DFT results

Task: estimate the r2SCAN result for a vacancy on an O site with H incorporated, near the interface of Al2O3 on 4H-SiC(0001) (0.8 Å into the amorphous Al2O3 from interface 1, the Si face, (0001), of 4H-SiC against Al2O3) (remark: one site in one model; a metastable level in HSE06; the passivant doesn't stay bonded at the defect; the same calculation in HSE06 missed its lab check).
Answer: +3/+2 CTL referenced to the 4H-SiC VBM 0.36 eV

Task: estimate the TASK result for an O vacancy near the interface of nitrided SiO2 on 4H-SiC(11-20) (0.6 Å into the amorphous SiO2 from interface 1, at a site bonded to 2 Si) (remark: one site in one model; one charge is only metastable; the same calculation in HSE06 missed its lab check).
Answer: +2/+1 CTL referenced to the 4H-SiC VBM -0.08 eV, +2/0 CTL referenced to the 4H-SiC VBM -0.16 eV, +1/0 CTL referenced to the 4H-SiC VBM -0.24 eV and 0/-1 CTL referenced to the 4H-SiC VBM 4.81 eV